First-principles data

crystal & symmetry & system & method & cell volume per atom [Å^3/atom] \\
\hline
ordered Hf0.5Zr0.5O2 & P-4m2 & -3% equibiaxial strain in (001) & PET-OMat-S (machine-learned potential) & 10.9 \\